Simulation summary

RPBE at r²SCAN's lattice run on bixbyite In2O3 (Ia-3), N on O's site next to Zn on In's site, charge +3, C1 symmetry finished: mean distance from N to 2 O neighbours (for the defect's N) = 1.357 Å
DFT-r2SCAN run on ordered Hf0.5Zr0.5O2 (Pc), N–La complex (N_O–La_Hf), polar orthorhombic phase, Hf and Zr in alternate (001) planes, charge +2, at a 4-fold site of O, C1 symmetry finished: mean distance from N to 2 O neighbours (for the defect's N) = 1.442 Å, net spin moment = 0 μB